Ba2YNbO6 (space group Fm-3m), (110) surface, 6.0 Å film / PBE / E_vac − E_VBM: 4.98 eV
rhombohedral thallium bismuth sulfide (TlBiS2) (space group R-3m, No. 166), (11-20) facet, slab thickness = 8.3 Å / HSE06@PBE / E_vac − E_VBM: 5.28 eV